Calculated properties

formula  space group  system  functional  remark  result  expt.
ilmenite CdSnO3  R-3  In substituting for Sn, 1 in 8  PBEsol  -  computed widest gap near the Fermi level 0.998 eV; computed gap between filled and empty levels 0.000 eV  undoped CdSnO3 (ilmenite, R-3): band gap 3.07 eV
CsVP2S7  C2  -  PBEsol  -  largest spin moment on one atom 1.662 μB  -
Mn4Al3  -  (001) film, about 10 Å thick ({100} on the underlying cubic axes), with Cd for the outermost Al  LDA  -  magnetic moment 0.05 μB/atom  -
antifluorite Mg2Si  -  Si-site Sn (Sn_Si), 1 in 16  optB88-vdW  doubtful: it includes the strain energy of another functional's geometry  substitution energy 0.09 eV  -
Ta5MoIr6  Pm  -  MACE-MPA-0 (machine-learned potential)  -  formation energy -0.54 eV/atom  -
KPb2C2O6F  P6_3/mmc  2D form, 1 layer  rVV10  -  electron effective mass 1.47 m_e  -
BaPd2P  I4_1/amd  neutral O interstitial (O_i), 32-atom cell  PBEsol  -  density of states within about 0.4 eV of the Fermi level 0.355 states/eV per atom  -
ordered YSe0.75S0.25  Pm-3m  neutral S vacancy (V_S), 32-atom cell  PBEsol  -  density of states within about 0.4 eV of the Fermi level 0.476 states/eV per atom  -